Simulation summary

[PBEsol] WC-type NbN in P6̄m2, no. 187, (112̄0) biaxial strain, ε = +1%: lattice strain perpendicular to the (112̄0) planes = -0.576 %
[PBEsol] wurtzite BN, (112̄0) biaxial strain, ε = -0.8%: lattice strain perpendicular to the (112̄0) planes = 0.177 %
[PBEsol] hexagonal NbB₂, (112̄0) biaxial strain, ε = -1%: lattice strain perpendicular to the (112̄0) planes = 0.515 %
[PBEsol] B₂AsSb in R3m, no. 160, (112̄0) biaxial strain, ε = +1.5%: lattice strain perpendicular to the (112̄0) planes = -0.484 %
[PBEsol] wurtzite SiC, (112̄0) biaxial strain, ε = -1.6%: lattice strain perpendicular to the (112̄0) planes = 0.599 %
[PBEsol] alpha-GeTe, (112̄0) biaxial strain, ε = +2%: lattice strain perpendicular to the (112̄0) planes = -0.822 %